intermetallic ZrCu2Zn3 (P63/mmc)
functional: DFT-r2SCAN
states at the Fermi level: 0.38 per eV per atom